GeLa₂S (I4₁/amd) | r2SCAN+rVV10 | Fermi-level DOS projected onto La 5d orbitals (per eV per La atom) 0.17 | Fermi-level DOS projected onto La 4f orbitals (per eV per La atom) 0.042 | Fermi-level DOS projected onto Ge 4s orbitals (per eV per Ge atom) 0.001 | Fermi-level DOS projected onto Ge 4p orbitals (per eV per Ge atom) 0.36 | Fermi-level DOS projected onto S 3p orbitals (per eV per S atom) 0.024
Nb₂O₁₀TiU (Fddd) | r2SCAN + SOC | VB spin splitting 0.00 meV | k-linear spin-splitting coefficient of the valence band 0.00 eV Å | conduction-band spin splitting Δc 0.00 meV | coefficient α of the linear-in-k spin splitting in the conduction band 0.00 eV Å
InKO₈W₂ (P-3m1) | r²SCAN | bulk modulus K 37 GPa
Gd₂Ge₂O₇ (C2/m), 155Gd Mössbauer spectroscopy | r²SCAN | δ(Gd) relative to the SmPd₃ source 0.52 mm/s | electric quadrupole interaction parameter eQV_zz for gadolinium 7.47 mm/s | principal EFG component Vzz at the Gd site 17.0 ×10²¹ V/m² | electric field gradient asymmetry η at the gadolinium nucleus 0.87
Fe₈Mo₃Zr (P3m1) | r²SCAN | shortest Fe–Fe distance 2.40 angstrom | nearest-neighbour Mo–Fe distance 2.72 angstrom | nearest-neighbour Zr–Fe distance 2.85 angstrom
CaAg2SnSe4 (I222) | r2SCAN+rVV10 | principal EFG component Vzz at the Sn site -1.09 ×10²¹ V/m² | electric field gradient asymmetry η at the tin nucleus 0.06 | principal EFG component Vzz at the Se site 26.3 ×10²¹ V/m² | electric field gradient asymmetry η at the selenium nucleus 0.58
CuInPdSc (F-43m) | r²SCAN | ħω_p (intraband, unscreened) 5.13 eV | lowest plasmon frequency 12.63 eV | −ε1/ε2 at 633 nm 0.96 | solar energy absorption of an opaque layer 41 % | visible light transmission (VLT) through a 10 nm film 50 % | interband ε2 averaged over 800–2500 nm 29
Sc3HfSi8 (Pmm2) | r²SCAN | average volume per atom 16.6 Å³/atom